According to HSEsol+SOC, the (010) surface plane of LuYO4 (Cm) (7.3 Å thick) has an ionization potential (IP) of 5.15 eV.
According to GGA-PBEsol, the (11-20) surface plane of Na4CdAs2 (R-3m) (5.1 Å thick) has an ionization potential (IP) of 3.18 eV.
At the DFT-LDA level, a freestanding sheet of NaTaOCl4 (C2/m) (number of layers: 2) (remark: doubtful: the cells may differ in a second way, such as a distortion that only some of them made, so their differences needn't come from the stated change) shows an ionization potential (IP) of 8.10 eV.
At the HISS level, the (010) surface of BiTaO4 (Cm) (3.9 Å film) shows an ionization potential (IP) of 8.02 eV.